Computed values

amorphous InGaZnO4 cooled from the melt at 270 K/ps, O atom (neighbours Ga at 1.83 Å (which has 4 O), Ga at 1.93 Å (5 O), Zn at 1.95 Å (4 O)), defect-free, quenched sample 4 / HSE06 ΔSCF on r2SCAN geometries (remark: not checked against measurements; a learned potential made the glass) / core-level O 1s binding-energy shift (relative to its element's mean in the defect-free film): 0.49 eV